First-principles data

[HSE06+D3] elemental phosphorus (space group R-3m), under 6 GPa: lowest optical phonon at the zone centre (negative if imaginary) = 65.16 cm⁻¹
[PBEsol] TaAgZnIn (space group P4mm), in the unit cell of ZrAgZnIn: lowest optical phonon at the zone centre (negative if imaginary) = 67.56 cm⁻¹
[r²SCAN+D3(BJ)] CuCl3 (space group C2/m) (remark: not the ground state): lowest optical phonon at the zone centre (negative if imaginary) = 103.7 cm⁻¹
[PET-MAD-S 1.6 (machine-learned potential)] InGeSb (space group P6_3mc): lowest optical phonon at the zone centre (negative if imaginary) = 44.96 cm⁻¹
[r2SCAN] Na2NiZnO4 (space group P2/m): lowest optical phonon at the zone centre (negative if imaginary) = 140.1 cm⁻¹
[LDA] C49 titanium disilicide, +2% (100) biaxial strain: lowest optical phonon at the zone centre (negative if imaginary) = 193.8 cm⁻¹
[r2SCAN] ordered Sr0.5Ba0.5S0.5Se0.5 (space group R3m): lowest optical phonon at the zone centre (negative if imaginary) = 84.74 cm⁻¹, mean lattice thermal conductivity at 300 K = 4.466 W/(m K), lattice thermal conductivity across the c axis at 300 K = 4.527 W/(m K), lattice thermal conductivity along the c axis at 300 K = 4.346 W/(m K), mean lattice thermal conductivity at 300 K with a single isotope of each element = 4.523 W/(m K)
[PBE0+SOC] ordered ZnZr0.5Ti0.5O3 (space group R3): lowest optical phonon at the zone centre (negative if imaginary) = 104.5 cm⁻¹
[PET-OMat-S (machine-learned potential)] Zr2Ir3Cd2 (space group R-3m), +1.2% uniaxial strain along [1-100]: lowest optical phonon at the zone centre (negative if imaginary) = 63.07 cm⁻¹
[HSE06] Ti2NiSi2 (space group P4/mbm): lowest optical phonon at the zone centre (negative if imaginary) = 144.2 cm⁻¹
[PBEsol] LaPtNiZn (space group R3m) (remark: doubtful: differences from other cells or methods may come from unequal k-meshes, smearings or other settings): lowest optical phonon at the zone centre (negative if imaginary) = 79.52 cm⁻¹
[PBEsol] ordered YSc0.5In0.5N2 (space group Cmmm), [010] axis strained by -3%, remaining dimensions unchanged: lowest optical phonon at the zone centre (negative if imaginary) = 84.41 cm⁻¹
[r2SCAN] InGaNAs (space group R3m): lowest optical phonon at the zone centre (negative if imaginary) = 35.35 cm⁻¹
[PET-MAD-S 1.6 (machine-learned potential)] Sc2Pd2HgAu (space group Amm2): lowest optical phonon at the zone centre (negative if imaginary) = 24.56 cm⁻¹
[HISS] ordered Mg0.5Zn0.5SnO3 (space group R3): lowest optical phonon at the zone centre (negative if imaginary) = 131.9 cm⁻¹
[PET-MAD-S 1.6 (machine-learned potential)] HfNb5 (space group C2/m): lowest optical phonon at the zone centre (negative if imaginary) = 100.6 cm⁻¹